Task: estimate the r²SCAN+rVV10 result for Bi3S6Sc [R-3, No. 148].
Answer: net magnetization 0.0 μB/atom

Q: What does DFT (r2SCAN) give for Mo3Si3W2 [I4/m, No. 87]?
A: The net magnetization is 0.0 μB/atom.

Q: What does r²SCAN+rVV10 give for Pt3Te8 [R-3, No. 148]?
A: The net magnetization is 0.0 μB/atom.

Task: estimate the DFT (r2SCAN) result for AuS2Tm [Pnma, No. 62] (remark: 4f moments left out).
Answer: net magnetization 0.0 μB/atom

Task: estimate the DFT (r2SCAN) result for LiSe2Tl [I-42d, No. 122].
Answer: net magnetization 0.0 μB/atom

Q: What does hybrid DFT (HSE06) give for Be2H6Zn [Ibam, No. 72]?
A: The net magnetization is 0.0 μB/atom.

Q: What does DFT (r2SCAN) give for mercurous sulphate (Hg2SO4) [P2/c, No. 13]?
A: The net magnetization is 0.0 μB/atom.

Task: estimate the DFT (r2SCAN) result for B7Sc2W5 [Cmcm, No. 63].
Answer: net magnetization 0.0 μB/atom

Task: estimate the hybrid DFT (HSE06) result for lead(IV) sulfide (PbS2) [I4/mcm, No. 140].
Answer: net magnetization 0.0 μB/atom

Task: estimate the DFT (PBEsol) result for ScTi5N3 [C2/m].
Answer: net magnetization 0.0 μB/atom

Q: What does DFT (r2SCAN) give for Al2GeTi [I-4m2, No. 119]?
A: The net magnetization is 0.0 μB/atom.

Q: What does r²SCAN+D4 give for Rh2Te6Ti [P-31m, No. 162]?
A: The net magnetization is 0.0 μB/atom.